According to Boltzmann equation in r2SCAN, Ga2Si2O7 (space group P2_1/c, #14) has an off-diagonal fraction κ_OD/κ_L at 600 K (BTE, r2SCAN) of 12.77 %, an anisotropy factor κ_lat(max)/κ_lat(min) at T = 600 K from the BTE with the r2SCAN meta-GGA of 1.30, a lowest directional κ_L at 600 K (r2SCAN, phonon BTE) of 4.29 W/mK, a mean relative phonon linewidth at 600 K (BTE, r2SCAN) of 3.30 % and a r2SCAN direction-averaged lattice thermal conductivity κ_L at 600 K of 5.01 W/mK. At the Boltzmann equation in r2SCAN level, ordered Sr0.2Ca0.8O (space group C2/m, #12) shows an off-diagonal fraction κ_OD/κ_L at 600 K (BTE, r2SCAN) of 14.77 %, an anisotropy factor κ_lat(max)/κ_lat(min) at T = 600 K from the BTE with the r2SCAN meta-GGA of 1.59, a lowest directional κ_L at 600 K (r2SCAN, phonon BTE) of 2.88 W/mK, a mean relative phonon linewidth at 600 K (BTE, r2SCAN) of 5.01 % and a r2SCAN direction-averaged lattice thermal conductivity κ_L at 600 K of 3.79 W/mK. According to Boltzmann equation in r2SCAN, CaLu2O4 (space group Fd-3m, #227) has an off-diagonal fraction κ_OD/κ_L at 600 K (BTE, r2SCAN) of 7.54 %, an anisotropy factor κ_lat(max)/κ_lat(min) at T = 600 K from the BTE with the r2SCAN meta-GGA of 1.00, a lowest directional κ_L at 600 K (r2SCAN, phonon BTE) of 6.81 W/mK, a mean relative phonon linewidth at 600 K (BTE, r2SCAN) of 3.83 % and a r2SCAN direction-averaged lattice thermal conductivity κ_L at 600 K of 6.81 W/mK. At the Boltzmann equation in r2SCAN level, MgSc2O4 (space group Fd-3m, #227) shows an off-diagonal fraction κ_OD/κ_L at 600 K (BTE, r2SCAN) of 8.11 %, an anisotropy factor κ_lat(max)/κ_lat(min) at T = 600 K from the BTE with the r2SCAN meta-GGA of 1.00, a lowest directional κ_L at 600 K (r2SCAN, phonon BTE) of 10.25 W/mK, a mean relative phonon linewidth at 600 K (BTE, r2SCAN) of 2.67 % and a r2SCAN direction-averaged lattice thermal conductivity κ_L at 600 K of 10.25 W/mK. According to Boltzmann equation in r2SCAN, Mg3MoO6 (space group R3, #146) has an off-diagonal fraction κ_OD/κ_L at 600 K (BTE, r2SCAN) of 23.52 %, an anisotropy factor κ_lat(max)/κ_lat(min) at T = 600 K from the BTE with the r2SCAN meta-GGA of 1.13, a lowest directional κ_L at 600 K (r2SCAN, phonon BTE) of 3.15 W/mK, a mean relative phonon linewidth at 600 K (BTE, r2SCAN) of 4.67 % and a r2SCAN direction-averaged lattice thermal conductivity κ_L at 600 K of 3.43 W/mK. According to Boltzmann equation in r2SCAN, Mg3Al14O24 (space group Cm, #8) has an off-diagonal fraction κ_OD/κ_L at 600 K (BTE, r2SCAN) of 17.38 % and a mean relative phonon linewidth at 600 K (BTE, r2SCAN) of 2.05 %. At the Boltzmann equation in r2SCAN level, SrDy2O4 (space group Pnma, #62) shows an off-diagonal fraction κ_OD/κ_L at 600 K (BTE, r2SCAN) of 23.86 %, an anisotropy factor κ_lat(max)/κ_lat(min) at T = 600 K from the BTE with the r2SCAN meta-GGA of 2.13, a lowest directional κ_L at 600 K (r2SCAN, phonon BTE) of 1.70 W/mK, a mean relative phonon linewidth at 600 K (BTE, r2SCAN) of 6.12 % and a r2SCAN direction-averaged lattice thermal conductivity κ_L at 600 K of 2.35 W/mK. According to Boltzmann equation in r2SCAN, polar orthorhombic zirconia has an off-diagonal fraction κ_OD/κ_L at 600 K (BTE, r2SCAN) of 18.00 %, an anisotropy factor κ_lat(max)/κ_lat(min) at T = 600 K from the BTE with the r2SCAN meta-GGA of 1.22, a lowest directional κ_L at 600 K (r2SCAN, phonon BTE) of 4.11 W/mK, a mean relative phonon linewidth at 600 K (BTE, r2SCAN) of 4.20 % and a r2SCAN direction-averaged lattice thermal conductivity κ_L at 600 K of 4.51 W/mK. At the Boltzmann equation in r2SCAN level, SrZrP2 (space group R-3m) shows an off-diagonal fraction κ_OD/κ_L at 600 K (BTE, r2SCAN) of 3.00 % and a mean relative phonon linewidth at 600 K (BTE, r2SCAN) of 2.20 %. At the Boltzmann equation in r2SCAN level, Zr3Al2O (space group P4132) shows an off-diagonal fraction κ_OD/κ_L at 600 K (BTE, r2SCAN) of 5.00 % and a mean relative phonon linewidth at 600 K (BTE, r2SCAN) of 1.30 %. At the Boltzmann equation in r2SCAN level, MgNb2O6 (space group Pbcn) shows an off-diagonal fraction κ_OD/κ_L at 600 K (BTE, r2SCAN) of 26.68 %, an anisotropy factor κ_lat(max)/κ_lat(min) at T = 600 K from the BTE with the r2SCAN meta-GGA of 1.59, a lowest directional κ_L at 600 K (r2SCAN, phonon BTE) of 2.72 W/mK, a mean relative phonon linewidth at 600 K (BTE, r2SCAN) of 3.90 % and a r2SCAN direction-averaged lattice thermal conductivity κ_L at 600 K of 3.33 W/mK. At the Boltzmann equation in r2SCAN level, scheelite hafnium germanate shows an off-diagonal fraction κ_OD/κ_L at 600 K (BTE, r2SCAN) of 9.00 %, an anisotropy factor κ_lat(max)/κ_lat(min) at T = 600 K from the BTE with the r2SCAN meta-GGA of 1.35, a lowest directional κ_L at 600 K (r2SCAN, phonon BTE) of 5.06 W/mK, a mean relative phonon linewidth at 600 K (BTE, r2SCAN) of 2.40 % and a r2SCAN direction-averaged lattice thermal conductivity κ_L at 600 K of 6.24 W/mK.